Simulation summary

Calculations on In<sub>2</sub>AuCuZr<sub>2</sub> [P-4m2] with LDA (remark: doubtful: it includes the strain energy of another functional's geometry) yield an energy of mixing from ZrAuIn and ZrCuIn in the F-43m structure of 13.54 meV/atom.